DFT results

[DD-PBE0 on HSE06 geometries] wurtzite AlN (space group P63mc), Tc on Al's site, charge -1, spin 5/2, about C3v symmetry, nucleus: Tc with 4 N at 2.14 to 2.15 Å, part of the defect and with the most spin (remark: not checked against measurements): eQV_zz/h for the technetium-99 nucleus = 1.95 MHz